Formula, Space group, Case, Theory, Remark, Energy of formation [eV/atom]
ordered Zn₀.₅Cd₀.₅Se₀.₅S₀.₅, Pm, -, PET-OMat-S (machine-learned potential), -, -0.7
RuPdGe2, P21, -, DFT-PBEsol, -, -0.4
ordered In₀.₅Ga₀.₅P₀.₂₅Sb₀.₇₅, R3m, -, DFT-PBEsol, -, -0.1
MoReSe4, Cm, "sheet, 1 layer", rev-vdW-DF2, doubtful: it includes the strain energy of another functional's geometry, -0.3
TiCl₄, C2/c, -, r2SCAN+D3(BJ), -, -1.9
Bi₂ZnBa₂, Ibam, -, PET-OMAD-S (machine-learned potential), -, -0.8
Hf2ZrSnO8, I-42m, -, SevenNet-0 (machine-learned potential), -, -3.0
Ti3CoPd2Ge3, Amm2, -, SevenNet-0 (machine-learned potential), -, -0.7